First-principles data

Cs₂SiTe₂S (No. 12) / r2SCAN+rVV10 / ΔH_f: -1.01 eV/atom
CuPt₆Y (No. 123) / r²SCAN / ΔH_f: -0.57 eV/atom
Al₂ZnAu₄Mg (No. 166) / r²SCAN / ΔH_f: -0.37 eV/atom
Sn₄Rh₂Sr (No. 62) / r²SCAN / ΔH_f: -0.57 eV/atom
FeCrV (No. 129) / r²SCAN / ΔH_f: -0.08 eV/atom
Bi3Te2Se (P-3m1) / r2SCAN+rVV10 / ΔH_f: -0.26 eV/atom
TlRbTe₅ (No. 8) / r2SCAN+rVV10 / ΔH_f: -0.39 eV/atom
Ag4SiSe4 (Cm) / r²SCAN / ΔH_f: -0.22 eV/atom
RuTbGe (No. 62) / r²SCAN / ΔH_f: -0.78 eV/atom
BiRh₂Mg (No. 139) / r²SCAN / ΔH_f: -0.31 eV/atom
Ti₄NSe₅ (No. 12) / r²SCAN / ΔH_f: -1.34 eV/atom
BaCdB2O5 (C2) / r²SCAN / ΔH_f: -2.51 eV/atom
PuNaRb₂Br₅ (No. 36) / r2SCAN+U / ΔH_f: -1.91 eV/atom
Co₂SrSbN (No. 63) / r²SCAN / ΔH_f: -0.41 eV/atom
Nb2V3Rh (P63/mmc) / r²SCAN / ΔH_f: -0.25 eV/atom
Ta3Mo2Fe (P4/mmm) / r²SCAN / ΔH_f: -0.13 eV/atom